{"compound": "TiNb5Ge3", "space_group": "R3", "method": "optB88-vdW", "remark": "doubtful: it includes the strain energy of another functional's geometry", "E_f [eV per atom]": 0.00}
{"compound": "Ir₂CuZn₃", "space_group": "P2/m, monoclinic", "method": "r2SCAN meta-GGA", "volume per atom [Å3/atom]": 13.3}